DFT results

When the V_Ni–I complex in trinickel silicide in Pm-3m is calculated with DFT-r2SCAN (remark: not checked against measurements; the lowest interstitial has a host atom off its site, which may take a high barrier to reach; the whole cell distorts with the interstitial, so it may depend much on the cell's size; the small cell strains the interstitial, raising its energy), the common logarithm of the vacancy content per matrix atom that puts half of the I in I–vacancy complexes at 100 °C is -58.8, the common logarithm of the vacancy content per matrix atom that puts half of the I in I–vacancy complexes at 400 °C is -32.2 and the common logarithm of the vacancy content per matrix atom that puts half of the I in I–vacancy complexes at 800 °C is -19.9.